atomic C adsorbed on Sc/Si-terminated ScSi(010) (axes c < a < b)
functional: rev-vdW-DF2
Bader charge on the adsorbate (net): -2.37 e
work function change upon adsorption at one adsorbate per 1.16 nm²: 0.02 eV
top harmonic vibrational frequency of the adsorbed species: 714 cm-1

adsorbed Rh(CH3CH(CH2)CH3) on RhAl(110) with mixed Al/Rh termination
functional: rev-vdW-DF2
Bader charge on the adsorbate (net): -0.75 e
work function change upon adsorption at one adsorbate per 1.01 nm²: -0.76 eV
top harmonic vibrational frequency of the adsorbed species: 3067 cm-1

CH3C(C)C(CH3)CO adsorbed on Ru(10-15)
functional: rev-vdW-DF2
Bader charge on the adsorbate (net): -1.18 e
work function change upon adsorption at one adsorbate per 1.35 nm²: -0.45 eV
top harmonic vibrational frequency of the adsorbed species: 3032 cm-1

F(ads) on Ir(211) predosed with Si to 16.4 atoms per nm², 1.09 nm² surface supercell
functional: rev-vdW-DF2
remark: the surface itself rearranges; the layer is metastable
Bader charge on the adsorbate (net): -0.86 e
change in surface work function after adsorption: 0.18 eV
top harmonic vibrational frequency of the adsorbed species: 623 cm-1

CH4 adsorbed on Al-terminated RuAl(100) precovered with 7.4 CH3 per nm², 1.07 nm² cell
functional: rev-vdW-DF2
Bader charge on the adsorbate (net): -0.01 e
change in surface work function after adsorption: -0.01 eV
top harmonic vibrational frequency of the adsorbed species: 3060 cm-1

SiF2 on the bare p(2×2)-reconstructed Si(100) surface with buckled dimers, 0.85 intact molecules per nm²
functional: r2SCAN+rVV10
remark: some Bader basins are ill defined
Bader charge on the adsorbate (net, positive for electron loss): -0.07 e

1,3-dimethylimidazol-2-ylidene adsorbed on bare monoclinic WO3(001), coverage 0.92 per nm², intact
functional: r2SCAN+rVV10
remark: a self-trapped state could be lower; the gap nearly closes, so it's sensitive to the cell and method
Bader charge on the adsorbate (net, positive for electron loss): 1.45 e
vacuum energy level shift on adsorption: -2.14 eV
absolute value of the Hirshfeld magnetic moment on the adsorbate: 0.00 μ_B

atomic O adsorbed on α-cristobalite SiO2(101) with 4.9 Si-H per nm², at an adsorbate coverage of 0.61 per square nanometre
functional: r2SCAN+rVV10
remark: at best metastable, as a reacted form is lower in r2SCAN+rVV10; a bond of the surface opens
Bader charge on the adsorbate (net, positive for electron loss): -0.85 e
vacuum energy level shift on adsorption: -0.02 eV
absolute value of the Hirshfeld magnetic moment on the adsorbate: 0.00 μ_B

H2S(ads) on freestanding ML-MoSe2, 0.66 intact molecules per nm²
functional: r2SCAN+rVV10
Bader charge on the adsorbate (net, positive for electron loss): -0.01 e
vacuum energy level shift on adsorption: -0.04 eV

RuO4 adsorbed on fluorinated monoclinic HfO2(001), with 7.6 bridging F per nm², coverage 0.95 per nm², intact
functional: r2SCAN+rVV10
remark: one of several forms of this termination; the surface is metastable, as it has a lower form
Bader charge on the adsorbate (net, positive for electron loss): -0.01 e
vacuum energy level shift on adsorption: -0.48 eV

SiF2N(CH3)2 surface species on NiSi(010) with Ni and Si in the outermost layer (axis lengths b < a < c)
functional: rev-vdW-DF2
Bader charge on the adsorbate (net): -0.30 e
work function change upon adsorption at one adsorbate per 1.16 nm²: -0.33 eV
top harmonic vibrational frequency of the adsorbed species: 3034 cm-1

adsorbed RhCl2 on Rh(211)
functional: rev-vdW-DF2
Bader charge on the adsorbate (net): -0.55 e
work function change upon adsorption at one adsorbate per 1.07 nm²: 0.09 eV
top harmonic vibrational frequency of the adsorbed species: 243 cm-1

SiH3Me adsorbed on hydroxylated α-Al2O3(0001), with 15.3 bridging OH per nm², coverage 0.73 per nm², intact
functional: r2SCAN+rVV10
Bader charge on the adsorbate (net, positive for electron loss): 0.01 e
vacuum energy level shift on adsorption: 0.13 eV

SbH3 adsorbed on bare Cu(111), coverage 1.14 per nm², intact
functional: r2SCAN+rVV10
remark: at best metastable, as a reacted form is lower in r2SCAN+rVV10
Bader charge on the adsorbate (net, positive for electron loss): 0.21 e
Φ(with adsorbate) − Φ(without adsorbate): -0.68 eV

cyclo[CH2CH2CH2CH2CH] adsorbed on Si-terminated CoSi2(111)
functional: rev-vdW-DF2
Bader charge on the adsorbate (net): -0.56 e
work function change upon adsorption at one adsorbate per 1.12 nm²: -0.40 eV
top harmonic vibrational frequency of the adsorbed species: 2995 cm-1

CF3COOH adsorbed on bare RuO2(110), coverage 0.85 per nm², intact
functional: r2SCAN+rVV10
remark: the slab's magnetism is unchecked; the slab's magnetism is probably much exaggerated; at best metastable, as a reacted form is lower in r2SCAN+rVV10
Bader charge on the adsorbate (net, positive for electron loss): 0.05 e
Φ(with adsorbate) − Φ(without adsorbate): -0.06 eV
absolute value of the Hirshfeld magnetic moment on the adsorbate: 0.01 μ_B